Relaxed structures from a DFT study of Ta at the coincidence interface of Cu(111) with Ti(0001)

They can include metastable forms and reference structures, such as a clean host or a free molecule. Learned potentials proposed many of the starting structures, and made any amorphous part.

A periodic cell (Cu83TaTi36), relaxed in r2SCAN with the first 21 atoms held:
120
Lattice="7.5846 4.379 0 -7.5846 4.379 0 0 0 23.9018" pbc="T T T"
Ti -0.795 1.485 19.975
Ti -3.324 2.944 19.976
Ti 1.733 2.944 19.976
Ti -5.852 4.404 19.991
Ti -0.795 4.404 19.991
Ti 4.261 4.404 19.991
Ti -3.324 5.864 19.975
Ti 1.733 5.864 19.975
Ti -0.795 7.323 19.976
Cu -2.06 2.221 22.222
Cu 0.474 2.211 22.222
Cu 2.997 2.221 22.222
Cu -3.33 4.401 22.222
Cu 1.727 4.401 22.222
Cu 6.783 4.401 22.222
Cu -2.054 6.59 22.222
Cu 0.469 6.6 22.222
Cu 3.002 6.59 22.222
Cu -5.852 4.404 22.43
Cu -0.795 4.404 22.43
Cu 4.261 4.404 22.43
Cu -0.795 1.487 0.437
Cu -3.322 5.867 0.437
Cu 1.736 5.866 0.438
Cu 1.735 1.505 0.477
Cu -4.57 3.667 0.478
Cu -2.074 3.667 0.481
Cu 0.488 3.667 0.48
Cu 2.981 3.667 0.48
Cu 5.544 3.665 0.479
Cu -0.793 5.885 0.48
Cu 4.264 5.886 0.479
Cu 0.455 8.047 0.479
Cu 0.468 0.761 2.521
Cu -0.793 2.945 2.524
Cu 1.735 2.945 2.539
Cu 4.265 2.947 2.524
Cu -3.323 2.951 2.538
Cu -4.582 5.14 2.521
Cu -2.059 5.14 2.524
Cu 0.475 5.139 2.524
Cu 3 5.138 2.523
Cu 5.528 5.138 2.524
Cu -0.789 7.328 2.539
Cu 1.736 7.322 2.521
Cu -2.063 2.223 4.582
Cu 0.47 2.22 4.588
Cu 3.006 2.221 4.586
Cu -5.847 4.409 4.57
Cu -3.317 4.414 4.588
Cu -0.79 4.409 4.586
Cu 1.74 4.402 4.581
Cu 4.266 4.409 4.596
Cu 6.792 4.413 4.586
Cu -2.048 6.605 4.581
Cu 0.477 6.595 4.589
Cu 3.001 6.595 4.584
Cu -0.809 1.503 6.632
Cu 1.741 1.491 6.629
Cu -4.581 3.682 6.629
Cu 0.479 3.678 6.65
Cu 1.743 5.848 6.633
Cu -3.298 5.885 6.631
Cu -0.785 5.876 6.65
Cu 0.477 8.061 6.629
Cu -2.058 3.683 6.65
Cu 3.008 3.671 6.661
Cu 5.541 3.69 6.661
Cu 4.258 5.874 6.661
Cu 0.444 0.773 8.656
Cu 1.747 2.933 8.724
Cu -3.335 2.962 8.726
Cu -0.785 2.969 8.707
Cu 4.305 2.964 8.73
Cu -2.038 5.135 8.707
Cu 0.464 5.138 8.708
Cu 2.999 5.107 8.729
Cu -4.554 5.168 8.655
Cu 5.506 5.168 8.729
Cu -0.769 7.347 8.726
Cu 1.751 7.298 8.658
Cu 0.469 2.192 10.777
Cu -2.02 2.326 10.795
Cu 3.08 2.338 10.841
Ta -5.842 4.413 10.82
Cu -3.337 4.446 10.78
Cu 1.64 4.393 10.789
Cu 6.663 4.427 10.834
Cu -1.974 6.528 10.79
Cu 3.07 6.481 10.835
Cu 0.515 6.611 10.786
Cu -0.786 4.412 10.885
Cu 4.27 4.411 10.874
Ti 0.028 2.986 13.096
Ti 5.081 2.986 13.091
Ti -2.43 4.391 13.099
Ti 2.629 4.394 13.092
Ti 0.015 5.819 13.098
Ti 5.075 5.817 13.091
Ti -5.042 3.016 13.166
Ti -7.452 4.386 13.165
Ti -5.059 5.793 13.17
Ti -0.798 1.489 15.32
Ti -3.319 2.94 15.335
Ti 1.725 2.948 15.335
Ti -3.316 5.861 15.323
Ti 1.727 5.856 15.321
Ti -0.801 7.312 15.334
Ti -0.796 4.4 15.364
Ti 4.261 4.4 15.368
Ti -5.852 4.4 15.482
Ti -2.478 1.48 17.75
Ti 0.05 2.938 17.747
Ti -2.48 4.403 17.747
Ti 2.58 4.403 17.749
Ti 0.053 5.861 17.746
Ti -2.48 7.32 17.75
Ti 0.036 0.024 17.757
Ti 2.587 1.493 17.758
Ti -5.001 2.929 17.758

A periodic cell (Cu83TaTi36), relaxed in r2SCAN with the first 21 atoms held:
120
Lattice="7.5846 4.379 0 -7.5846 4.379 0 0 0 23.9018" pbc="T T T"
Ti -0.795 1.485 19.975
Ti -3.324 2.944 19.976
Ti 1.733 2.944 19.976
Ti -5.852 4.404 19.991
Ti -0.795 4.404 19.991
Ti 4.261 4.404 19.991
Ti -3.324 5.864 19.975
Ti 1.733 5.864 19.975
Ti -0.795 7.323 19.976
Cu -2.06 2.221 22.222
Cu 0.474 2.211 22.222
Cu 2.997 2.221 22.222
Cu -3.33 4.401 22.222
Cu 1.727 4.401 22.222
Cu 6.783 4.401 22.222
Cu -2.054 6.59 22.222
Cu 0.469 6.6 22.222
Cu 3.002 6.59 22.222
Cu -5.852 4.404 22.43
Cu -0.795 4.404 22.43
Cu 4.261 4.404 22.43
Cu -0.806 1.495 0.439
Cu -3.336 5.873 0.44
Cu 1.721 5.875 0.439
Cu 1.721 1.514 0.478
Cu -4.58 3.674 0.482
Cu -2.087 3.676 0.479
Cu 0.476 3.672 0.482
Cu 2.969 3.676 0.479
Cu 5.531 3.674 0.482
Cu -0.805 5.893 0.479
Cu 4.249 5.891 0.48
Cu 0.44 8.054 0.48
Cu 0.446 0.773 2.524
Cu -3.343 2.962 2.544
Cu -0.816 2.959 2.525
Cu 1.714 2.961 2.545
Cu 4.239 2.96 2.526
Cu -4.609 5.154 2.523
Cu -2.081 5.154 2.524
Cu 0.45 5.151 2.523
Cu 2.972 5.153 2.525
Cu 5.507 5.154 2.524
Cu -0.817 7.341 2.545
Cu 1.713 7.339 2.524
Cu -2.088 2.24 4.593
Cu 0.437 2.24 4.585
Cu 2.97 2.238 4.594
Cu -5.882 4.43 4.587
Cu -3.357 4.437 4.583
Cu -0.825 4.43 4.585
Cu 1.703 4.432 4.592
Cu 4.234 4.434 4.58
Cu 6.76 4.433 4.589
Cu -2.092 6.62 4.595
Cu 0.44 6.614 4.583
Cu 2.965 6.62 4.592
Cu 1.69 1.52 6.647
Cu -4.628 3.719 6.648
Cu -2.106 3.714 6.633
Cu 0.431 3.708 6.646
Cu 2.969 3.71 6.635
Cu 5.491 3.722 6.647
Cu -0.836 5.894 6.65
Cu 0.431 8.077 6.636
Cu -0.832 1.52 6.654
Cu -3.364 5.901 6.667
Cu 1.693 5.893 6.654
Cu 4.221 5.901 6.654
Cu 0.417 0.764 8.711
Cu -3.388 3.005 8.699
Cu -0.849 3.004 8.696
Cu 1.701 3 8.698
Cu 4.251 3.007 8.711
Cu -4.659 5.203 8.73
Cu -2.116 5.153 8.718
Cu 0.403 5.179 8.718
Cu 2.953 5.155 8.705
Cu 5.471 5.206 8.731
Cu -0.844 7.361 8.694
Cu 1.701 7.362 8.698
Cu -2.159 2.394 10.783
Cu 3.055 2.388 10.789
Cu 6.601 4.378 10.8
Cu -3.489 4.48 10.809
Cu 1.611 4.52 10.796
Cu -2.062 6.538 10.775
Cu 2.979 6.563 10.77
Cu 0.441 6.719 10.772
Ta 0.437 2.196 10.906
Cu -5.88 4.367 10.854
Cu -0.853 4.465 10.899
Cu 4.214 4.478 10.869
Ti -2.396 1.397 13.069
Ti -4.973 2.935 13.103
Ti 2.649 4.312 13.077
Ti -7.457 4.436 13.081
Ti -2.432 4.372 13.078
Ti -5.053 5.817 13.06
Ti 0.07 5.83 13.068
Ti -2.456 7.317 13.1
Ti 0.063 2.983 13.358
Ti -3.247 2.909 15.307
Ti 4.279 4.41 15.347
Ti -3.325 5.82 15.31
Ti 1.735 5.795 15.3
Ti -0.741 7.308 15.316
Ti -0.802 1.405 15.411
Ti 1.829 2.913 15.407
Ti -5.838 4.406 15.358
Ti -0.811 4.459 15.394
Ti -4.999 2.94 17.734
Ti 0.048 2.961 17.749
Ti -2.475 7.325 17.727
Ti -2.483 1.465 17.761
Ti -7.504 4.389 17.759
Ti -2.463 4.395 17.754
Ti 2.606 4.403 17.76
Ti -5.001 5.836 17.758
Ti 0.058 5.852 17.754

A periodic cell (Cu83TaTi36), relaxed in r2SCAN with the first 21 atoms held:
120
Lattice="7.5846 4.379 0 -7.5846 4.379 0 0 0 23.9018" pbc="T T T"
Ti -0.795 1.485 19.975
Ti -3.324 2.944 19.976
Ti 1.733 2.944 19.976
Ti -5.852 4.404 19.991
Ti -0.795 4.404 19.991
Ti 4.261 4.404 19.991
Ti -3.324 5.864 19.975
Ti 1.733 5.864 19.975
Ti -0.795 7.323 19.976
Cu -2.06 2.221 22.222
Cu 0.474 2.211 22.222
Cu 2.997 2.221 22.222
Cu -3.33 4.401 22.222
Cu 1.727 4.401 22.222
Cu 6.783 4.401 22.222
Cu -2.054 6.59 22.222
Cu 0.469 6.6 22.222
Cu 3.002 6.59 22.222
Cu -5.852 4.404 22.43
Cu -0.795 4.404 22.43
Cu 4.261 4.404 22.43
Cu -0.79 1.487 0.438
Cu -3.323 5.866 0.438
Cu 1.736 5.862 0.437
Cu 1.737 1.504 0.481
Cu -4.568 3.666 0.481
Cu -2.072 3.666 0.482
Cu 0.487 3.666 0.481
Cu 2.984 3.667 0.482
Cu 5.544 3.666 0.481
Cu -0.792 5.884 0.481
Cu 4.264 5.883 0.482
Cu 0.455 8.045 0.482
Cu 0.473 0.755 2.527
Cu -3.32 2.946 2.546
Cu -0.791 2.944 2.529
Cu 1.737 2.946 2.537
Cu 4.266 2.944 2.527
Cu -4.582 5.135 2.528
Cu -2.064 5.141 2.519
Cu 0.473 5.136 2.527
Cu 3 5.135 2.528
Cu 5.539 5.141 2.52
Cu -0.791 7.324 2.547
Cu 1.738 7.313 2.519
Cu -2.046 2.218 4.599
Cu 0.475 2.214 4.584
Cu 3.006 2.216 4.584
Cu -5.844 4.385 4.574
Cu -3.321 4.411 4.599
Cu -0.805 4.416 4.574
Cu 1.738 4.408 4.584
Cu 4.286 4.415 4.573
Cu 6.802 4.41 4.599
Cu -2.059 6.599 4.598
Cu 0.476 6.589 4.599
Cu 3.003 6.587 4.598
Cu 1.743 1.457 6.619
Cu 0.452 3.692 6.62
Cu 3.032 3.692 6.619
Cu -0.775 1.492 6.672
Cu -4.577 3.663 6.654
Cu -2.061 3.683 6.655
Cu 5.548 3.688 6.657
Cu -3.324 5.874 6.67
Cu -0.803 5.873 6.656
Cu 1.741 5.854 6.671
Cu 4.281 5.872 6.655
Cu 0.482 8.039 6.657
Cu 0.454 0.693 8.741
Cu -3.312 2.945 8.732
Cu -0.821 2.954 8.735
Cu 4.339 2.952 8.741
Cu -4.565 5.099 8.731
Cu -2.054 5.115 8.732
Cu 0.436 5.193 8.739
Cu 3.03 5.164 8.735
Cu 5.518 5.151 8.733
Cu -0.786 7.327 8.725
Cu 1.765 7.33 8.732
Ta 1.744 2.946 8.755
Cu -2.011 2.303 10.822
Cu -3.405 4.397 10.816
Cu 6.667 4.393 10.818
Cu -1.966 6.491 10.821
Cu 3.065 6.522 10.822
Cu 0.53 6.722 10.821
Cu 0.489 2.089 10.871
Cu 3.116 2.288 10.871
Cu -5.828 4.422 10.891
Cu -0.781 4.387 10.89
Cu 4.25 4.41 10.891
Cu 1.625 4.469 10.867
Ti -2.492 1.445 13.105
Ti -5.045 2.976 13.104
Ti 0.019 3.013 13.125
Ti 5.082 2.99 13.102
Ti -7.493 4.402 13.103
Ti -2.441 4.421 13.105
Ti 2.643 4.396 13.125
Ti -5.057 5.815 13.124
Ti 0.016 5.831 13.1
Ti -0.79 1.488 15.326
Ti -3.328 2.946 15.32
Ti 1.729 2.947 15.335
Ti -3.331 5.876 15.325
Ti 1.723 5.862 15.325
Ti -0.799 7.325 15.328
Ti -5.857 4.398 15.378
Ti -0.805 4.415 15.378
Ti 4.268 4.409 15.379
Ti -2.483 1.481 17.751
Ti -5.009 2.948 17.75
Ti 5.104 2.949 17.751
Ti 0.046 2.952 17.754
Ti -7.529 4.402 17.75
Ti -2.475 4.402 17.751
Ti 2.586 4.403 17.754
Ti -5.014 5.856 17.754
Ti 0.044 5.859 17.751

A periodic cell (Cu83TaTi36), relaxed in r2SCAN with the first 21 atoms held:
120
Lattice="7.5846 4.379 0 -7.5846 4.379 0 0 0 23.9018" pbc="T T T"
Ti -0.795 1.485 19.975
Ti -3.324 2.944 19.976
Ti 1.733 2.944 19.976
Ti -5.852 4.404 19.991
Ti -0.795 4.404 19.991
Ti 4.261 4.404 19.991
Ti -3.324 5.864 19.975
Ti 1.733 5.864 19.975
Ti -0.795 7.323 19.976
Cu -2.06 2.221 22.222
Cu 0.474 2.211 22.222
Cu 2.997 2.221 22.222
Cu -3.33 4.401 22.222
Cu 1.727 4.401 22.222
Cu 6.783 4.401 22.222
Cu -2.054 6.59 22.222
Cu 0.469 6.6 22.222
Cu 3.002 6.59 22.222
Cu -5.852 4.404 22.43
Cu -0.795 4.404 22.43
Cu 4.261 4.404 22.43
Cu -0.795 1.491 0.439
Cu -3.323 5.869 0.439
Cu 1.734 5.869 0.439
Cu 1.732 1.511 0.477
Cu -4.569 3.67 0.481
Cu -2.077 3.672 0.481
Cu 0.488 3.671 0.48
Cu 2.979 3.671 0.481
Cu 5.544 3.671 0.481
Cu -0.795 5.887 0.477
Cu 4.265 5.891 0.477
Cu 0.451 8.05 0.481
Cu 0.466 0.764 2.525
Cu -3.324 2.956 2.546
Cu -0.795 2.951 2.517
Cu 1.734 2.955 2.545
Cu 4.26 2.951 2.526
Cu -4.593 5.148 2.52
Cu -2.064 5.145 2.526
Cu 0.472 5.145 2.526
Cu 3.002 5.149 2.518
Cu 5.528 5.144 2.526
Cu -0.797 7.325 2.538
Cu 1.732 7.331 2.526
Cu -2.057 2.229 4.583
Cu 0.467 2.227 4.581
Cu 2.994 2.231 4.598
Cu -5.856 4.419 4.593
Cu -3.338 4.43 4.58
Cu -0.794 4.418 4.578
Cu 1.75 4.431 4.576
Cu 4.267 4.421 4.589
Cu 6.79 4.402 4.577
Cu -2.064 6.602 4.597
Cu 0.471 6.601 4.596
Cu 2.999 6.611 4.595
Cu -0.794 1.472 6.626
Cu -2.075 3.705 6.625
Cu 0.498 3.709 6.618
Cu 1.72 1.508 6.659
Cu -4.596 3.704 6.654
Cu 3.014 3.699 6.652
Cu 5.526 3.683 6.652
Cu -3.337 5.888 6.665
Cu -0.801 5.875 6.658
Cu 1.746 5.89 6.659
Cu 4.265 5.89 6.656
Cu 0.471 8.053 6.655
Cu 0.497 0.708 8.739
Cu -3.37 2.97 8.727
Cu 1.796 2.963 8.728
Cu 4.281 2.972 8.74
Cu 2.985 5.13 8.731
Cu 5.471 5.133 8.727
Cu -4.603 5.17 8.732
Cu -2.089 5.18 8.735
Cu 0.469 5.227 8.726
Cu 1.752 7.347 8.734
Cu -0.799 7.359 8.727
Ta -0.766 2.961 8.762
Cu 3.065 2.338 10.842
Cu -3.428 4.444 10.807
Cu 1.595 4.421 10.804
Cu 6.67 4.469 10.806
Cu 3.012 6.514 10.806
Cu -2.002 6.554 10.811
Cu 0.498 6.73 10.835
Cu 0.569 2.115 10.868
Cu -2.105 2.346 10.873
Cu -5.833 4.405 10.896
Cu 4.249 4.436 10.901
Cu -0.823 4.461 10.931
Ti -5.011 2.98 13.097
Ti 0.026 2.997 13.111
Ti 5.089 2.978 13.103
Ti -7.482 4.404 13.095
Ti -2.439 4.397 13.1
Ti 2.62 4.391 13.092
Ti -5.033 5.821 13.127
Ti 0.034 5.836 13.141
Ti 5.091 5.807 13.159
Ti -0.77 1.484 15.334
Ti -3.329 2.955 15.335
Ti 1.726 2.954 15.333
Ti -3.309 5.863 15.329
Ti 1.759 5.86 15.326
Ti -0.804 7.343 15.329
Ti -5.855 4.382 15.37
Ti -0.807 4.39 15.374
Ti 4.251 4.38 15.377
Ti -2.483 1.472 17.748
Ti -5.012 5.851 17.745
Ti 0.047 5.854 17.748
Ti -5.01 2.949 17.753
Ti 5.102 2.949 17.754
Ti 0.046 2.951 17.755
Ti -7.522 4.402 17.754
Ti -2.467 4.401 17.755
Ti 2.589 4.4 17.753

A periodic cell (Cu84TaTi36), relaxed in r2SCAN with the first 21 atoms held:
121
Lattice="7.5846 4.379 0 -7.5846 4.379 0 0 0 23.9018" pbc="T T T"
Ti -0.795 1.485 19.975
Ti -3.324 2.944 19.976
Ti 1.733 2.944 19.976
Ti -5.852 4.404 19.991
Ti -0.795 4.404 19.991
Ti 4.261 4.404 19.991
Ti -3.324 5.864 19.975
Ti 1.733 5.864 19.975
Ti -0.795 7.323 19.976
Cu -2.06 2.221 22.222
Cu 0.474 2.211 22.222
Cu 2.997 2.221 22.222
Cu -3.33 4.401 22.222
Cu 1.727 4.401 22.222
Cu 6.783 4.401 22.222
Cu -2.054 6.59 22.222
Cu 0.469 6.6 22.222
Cu 3.002 6.59 22.222
Cu -5.852 4.404 22.43
Cu -0.795 4.404 22.43
Cu 4.261 4.404 22.43
Cu -0.806 1.495 0.424
Cu -3.333 5.871 0.425
Cu 1.721 5.874 0.423
Cu 1.723 1.514 0.467
Cu -4.579 3.674 0.465
Cu -2.085 3.673 0.465
Cu 0.479 3.672 0.472
Cu 2.97 3.672 0.468
Cu 5.534 3.671 0.465
Cu -0.801 5.892 0.464
Cu 4.248 5.892 0.462
Cu 0.44 8.055 0.466
Cu 0.445 0.778 2.498
Cu -3.342 2.961 2.509
Cu -0.81 2.957 2.502
Cu 1.717 2.957 2.528
Cu 4.244 2.951 2.497
Cu -2.071 5.148 2.495
Cu 2.968 5.149 2.493
Cu 5.503 5.15 2.492
Cu -4.604 5.152 2.503
Cu 0.456 5.151 2.506
Cu -0.816 7.339 2.514
Cu 1.711 7.342 2.493
Cu -2.084 2.237 4.542
Cu -5.887 4.439 4.545
Cu -3.337 4.432 4.539
Cu 4.22 4.418 4.529
Cu 6.753 4.435 4.54
Cu -2.083 6.605 4.55
Cu 0.442 6.623 4.546
Cu 2.963 6.619 4.531
Cu 0.446 2.239 4.573
Cu 2.975 2.231 4.575
Cu -0.804 4.423 4.556
Cu 1.708 4.42 4.57
Cu -4.614 3.728 6.544
Cu -0.82 1.514 6.603
Cu 1.697 1.516 6.649
Cu -2.067 3.705 6.578
Cu 2.962 3.691 6.631
Cu 5.471 3.69 6.557
Cu -3.346 5.894 6.627
Cu -0.812 5.887 6.605
Cu 1.687 5.892 6.581
Cu 4.217 5.881 6.553
Cu 0.409 8.104 6.584
Cu 0.447 3.709 6.659
Cu -3.357 2.977 8.522
Cu 1.702 7.403 8.529
Cu -2.08 5.145 8.642
Cu 5.472 5.131 8.569
Cu 2.91 5.196 8.615
Cu -0.899 7.347 8.62
Cu -0.823 2.925 8.667
Cu 1.692 3.008 8.732
Cu 4.215 3.016 8.712
Cu -4.589 5.204 8.692
Cu 0.452 0.766 8.753
Cu 0.395 5.212 8.78
Cu -2.341 2.025 10.573
Cu 2.905 6.794 10.56
Cu -3.162 4.239 10.659
Cu 5.744 4.002 10.8
Ta 0.474 7.524 10.819
Cu -0.71 3.732 10.944
Cu 3.524 4.54 10.864
Cu -1.404 5.938 10.887
Cu -5.408 4.855 10.957
Cu -3.657 6.563 10.987
Cu -0.143 1.339 11.081
Cu 1.668 2.843 11.133
Cu 1.204 5.135 11.097
Ti -2.406 1.442 13.02
Ti 2.538 7.26 13.041
Ti -2.448 4.423 13.074
Ti -2.386 7.325 13.14
Ti 0.087 2.961 13.232
Ti 2.608 4.347 13.21
Ti -4.983 5.832 13.232
Ti 0.027 5.901 13.227
Ti -7.478 4.334 13.289
Ti -3.304 2.913 15.278
Ti -0.801 1.482 15.384
Ti 1.744 2.915 15.438
Ti -5.785 4.344 15.418
Ti -0.803 4.394 15.398
Ti 4.324 4.408 15.351
Ti -3.275 5.871 15.369
Ti 1.747 5.869 15.39
Ti -0.801 7.301 15.492
Ti -2.477 1.465 17.742
Ti -2.462 4.396 17.744
Ti -4.997 2.943 17.756
Ti 0.043 2.955 17.78
Ti 5.087 2.958 17.771
Ti -7.497 4.415 17.77
Ti 2.614 4.401 17.767
Ti -5 5.834 17.781
Ti 0.057 5.827 17.774

A periodic cell (Cu84Ti36), relaxed in r2SCAN with the first 21 atoms held:
120
Lattice="7.5846 4.379 0 -7.5846 4.379 0 0 0 23.9018" pbc="T T T"
Ti -0.795 1.485 19.975
Ti -3.324 2.944 19.976
Ti 1.733 2.944 19.976
Ti -5.852 4.404 19.991
Ti -0.795 4.404 19.991
Ti 4.261 4.404 19.991
Ti -3.324 5.864 19.975
Ti 1.733 5.864 19.975
Ti -0.795 7.323 19.976
Cu -2.06 2.221 22.222
Cu 0.474 2.211 22.222
Cu 2.997 2.221 22.222
Cu -3.33 4.401 22.222
Cu 1.727 4.401 22.222
Cu 6.783 4.401 22.222
Cu -2.054 6.59 22.222
Cu 0.469 6.6 22.222
Cu 3.002 6.59 22.222
Cu -5.852 4.404 22.43
Cu -0.795 4.404 22.43
Cu 4.261 4.404 22.43
Cu -0.794 1.487 0.445
Cu -3.322 5.866 0.445
Cu 1.734 5.866 0.445
Cu 1.735 1.506 0.485
Cu -4.569 3.667 0.486
Cu -2.075 3.668 0.486
Cu 0.487 3.667 0.486
Cu 2.982 3.668 0.487
Cu 5.544 3.667 0.486
Cu -0.793 5.885 0.485
Cu 4.263 5.885 0.485
Cu 0.454 8.047 0.486
Cu 0.469 0.76 2.534
Cu -0.793 2.946 2.534
Cu 4.263 2.946 2.534
Cu -4.584 5.138 2.535
Cu -2.059 5.139 2.534
Cu 0.473 5.138 2.534
Cu 2.997 5.139 2.534
Cu 5.529 5.138 2.535
Cu 1.735 7.324 2.534
Cu -3.321 2.948 2.554
Cu 1.735 2.948 2.554
Cu -0.793 7.327 2.554
Cu -2.053 2.219 4.604
Cu 0.471 2.22 4.604
Cu 3.004 2.219 4.604
Cu -5.847 4.41 4.599
Cu -3.318 4.413 4.604
Cu -0.79 4.41 4.599
Cu 1.738 4.412 4.604
Cu 4.266 4.41 4.599
Cu 6.795 4.412 4.604
Cu -2.057 6.599 4.604
Cu 0.475 6.598 4.604
Cu 3 6.599 4.604
Cu -0.788 1.494 6.673
Cu 1.737 1.492 6.664
Cu -4.577 3.685 6.664
Cu -2.05 3.679 6.663
Cu 0.479 3.685 6.664
Cu 3.006 3.679 6.663
Cu 5.536 3.685 6.664
Cu -3.316 5.872 6.673
Cu -0.792 5.871 6.664
Cu 1.74 5.872 6.673
Cu 4.265 5.871 6.664
Cu 0.478 8.058 6.663
Cu 0.473 0.742 8.73
Cu -3.313 2.953 8.727
Cu -0.765 2.96 8.732
Cu 1.743 2.953 8.726
Cu 4.291 2.96 8.732
Cu -2.055 5.121 8.73
Cu 3.001 5.121 8.73
Cu -4.596 5.158 8.732
Cu 0.461 5.158 8.732
Cu 5.517 5.158 8.732
Cu -0.785 7.332 8.727
Cu 1.763 7.339 8.732
Cu 0.54 2.132 10.802
Cu -1.996 2.321 10.811
Cu 3.06 2.32 10.811
Cu -3.42 4.416 10.807
Cu 1.637 4.416 10.807
Cu 6.693 4.416 10.807
Cu -1.988 6.511 10.802
Cu 3.068 6.511 10.802
Cu 0.532 6.699 10.81
Cu -5.84 4.412 10.883
Cu -0.783 4.412 10.883
Cu 4.273 4.412 10.883
Ti -5.023 2.978 13.091
Ti 0.035 2.977 13.091
Ti 5.092 2.977 13.091
Ti -7.481 4.392 13.096
Ti -2.424 4.39 13.096
Ti 2.633 4.39 13.095
Ti -5.023 5.816 13.094
Ti 0.032 5.817 13.094
Ti 5.088 5.816 13.094
Ti -0.791 1.483 15.313
Ti -3.322 2.937 15.318
Ti 1.735 2.937 15.317
Ti -3.318 5.861 15.313
Ti 1.738 5.861 15.313
Ti -0.792 7.316 15.318
Ti -5.845 4.397 15.362
Ti -0.788 4.397 15.361
Ti 4.269 4.396 15.361
Ti -2.48 1.472 17.746
Ti -5.008 2.947 17.747
Ti 0.049 2.947 17.746
Ti 5.105 2.947 17.747
Ti -7.522 4.4 17.746
Ti -2.466 4.4 17.746
Ti 2.591 4.4 17.745
Ti -5.008 5.851 17.746
Ti 0.049 5.851 17.746

A slab (Cu83TaTi36, net moment 9.8 μB), relaxed in r2SCAN with the first 21 atoms held:
120
Lattice="7.5846 4.379 0 -7.5846 4.379 0 0 0 34.55" pbc="T T F"
Ti -0.796 1.485 13.37
Ti -3.325 2.944 13.371
Ti 1.732 2.944 13.371
Ti -5.853 4.404 13.387
Ti -0.796 4.404 13.387
Ti 4.26 4.404 13.387
Ti -3.324 5.863 13.37
Ti 1.732 5.863 13.37
Ti -0.796 7.323 13.371
Cu -2.06 2.221 15.617
Cu 0.474 2.211 15.617
Cu 2.997 2.221 15.617
Cu -3.33 4.401 15.617
Cu 1.726 4.401 15.617
Cu 6.783 4.401 15.617
Cu -2.054 6.59 15.617
Cu 0.468 6.6 15.617
Cu 3.002 6.59 15.617
Cu -5.853 4.404 15.825
Cu -0.796 4.404 15.825
Cu 4.26 4.404 15.825
Ti -2.479 1.487 6.497
Ti -5.007 2.94 6.494
Ti 0.049 2.94 6.493
Ti -7.54 4.403 6.497
Ti -2.484 4.404 6.498
Ti 2.572 4.403 6.498
Ti -5.008 5.866 6.497
Ti 0.049 5.866 6.497
Ti -2.479 7.319 6.493
Ti -0.794 1.486 8.697
Ti -3.325 2.943 8.697
Ti 1.73 2.943 8.697
Ti -5.85 4.401 8.691
Ti -0.794 4.401 8.691
Ti 4.263 4.401 8.691
Ti -3.323 5.865 8.697
Ti 1.734 5.865 8.697
Ti -0.798 7.322 8.697
Ti -2.491 1.468 11.146
Ti -5.018 2.961 11.146
Ti 0.038 2.961 11.145
Ti 5.095 2.96 11.146
Ti -7.518 4.403 11.146
Ti -2.462 4.403 11.146
Ti 2.594 4.403 11.146
Ti -5.019 5.847 11.146
Ti 0.038 5.847 11.146
Cu -0.792 1.487 17.744
Cu -3.32 5.866 17.743
Cu 1.736 5.865 17.743
Cu 1.735 1.508 17.782
Cu -4.567 3.667 17.784
Cu -2.074 3.668 17.787
Cu 0.489 3.668 17.785
Cu 2.982 3.668 17.786
Cu 5.545 3.669 17.784
Cu -0.792 5.884 17.783
Cu 4.266 5.886 17.782
Cu 0.454 8.048 17.786
Cu 0.469 0.76 19.836
Cu -0.792 2.945 19.832
Cu 4.265 2.945 19.834
Cu -4.587 5.141 19.83
Cu -2.059 5.138 19.836
Cu 0.474 5.138 19.837
Cu 3.004 5.142 19.831
Cu 5.531 5.139 19.837
Cu -0.792 7.321 19.848
Cu 1.736 7.324 19.834
Cu -3.32 2.949 19.855
Cu 1.735 2.948 19.855
Cu -2.052 2.22 21.907
Cu 0.471 2.219 21.906
Cu 3 2.222 21.909
Cu -5.85 4.411 21.904
Cu -3.326 4.417 21.898
Cu -0.79 4.407 21.901
Cu 1.747 4.416 21.896
Cu 4.271 4.411 21.904
Cu 6.795 4.401 21.898
Cu -2.055 6.594 21.908
Cu 0.476 6.593 21.909
Cu 3.005 6.601 21.908
Cu -0.789 1.477 23.968
Cu 1.734 1.493 23.978
Cu -4.589 3.687 23.968
Cu -2.065 3.687 23.966
Cu 0.487 3.687 23.965
Cu 3.011 3.687 23.968
Cu 5.533 3.671 23.968
Cu -3.327 5.873 23.969
Cu -0.789 5.864 23.978
Cu 1.749 5.873 23.971
Cu 4.272 5.872 23.98
Cu 0.473 8.049 23.967
Cu 0.508 0.722 26.049
Cu 1.79 2.944 26.049
Cu 4.268 2.952 26.027
Cu -4.576 5.138 26.039
Cu 3 5.138 26.041
Cu -2.07 5.188 26.049
Cu 0.494 5.187 26.05
Cu -0.788 7.336 26.039
Cu 1.741 7.33 26.027
Cu -3.366 2.944 26.051
Cu 5.501 5.101 26.051
Ta -0.788 2.951 26.184
Cu 3.031 2.203 28.096
Cu -5.814 4.399 28.095
Cu -3.301 4.405 28.087
Cu 1.728 4.404 28.089
Cu 4.24 4.398 28.097
Cu 6.798 4.428 28.087
Cu -2.048 6.633 28.095
Cu 0.474 6.633 28.096
Cu 2.979 6.582 28.097
Cu 0.511 2.201 28.25
Cu -0.788 4.453 28.249
Cu -2.086 2.202 28.252
